First-principles data

compound, method, work of interfacial separation [J/m^2], minimum atom–atom distance between film and substrate [Å], interface dipole [eV]
tetragonal AlGaAs₂(100) [zincblende (110)]/tetragonal BaTiO₃(110) interface, r2SCAN+rVV10, 1.69, 1.80, 1.75